Simulation summary

At the TASK level, orthorhombic CdZn2Se3 (Cmc21) shows a calculated excess of the least direct gap over the band gap in TASK of 0.00 eV.
According to TASK, Ca3In2O6 (Pmc21) has a calculated excess of the least direct gap over the band gap in TASK of 0.00 eV.
According to TASK, wurtzite-stannite Cu2ZnGeS4 (Pmn21) has a calculated excess of the least direct gap over the band gap in TASK of 0.00 eV.
At the TASK level, orthorhombic CsBeAsO4 (Pna21) shows a calculated excess of the least direct gap over the band gap in TASK of 0.00 eV.